Computed values

Crystal	Space group	Method	Theoretical VBM–CBM gap [eV]
Rb3BiS3	P213	HSEsol	3.4
rhombohedral Na₂CoGaO₄	R3̄m	r2SCAN+U	2.9
triclinic RuBrCl₇	P1̄	r2SCAN+rVV10	0.7
tetragonal CdBeTe₂	I4̄2d	HSE	2.7